Simulation summary

Within r2SCAN+rVV10, an S vacancy with added Cl near the interface of amorphous HfO2 on monolayer WS2 (1.5 Å into the monolayer WS2 from interface 1) (remark: one site in one model; a metastable level in HSE06; includes a wider rearrangement of the stack; the same calculation in HSE06 missed its lab check) is found to have a transition level above valence band of monolayer WS2 (+1/0) of 1.45 eV.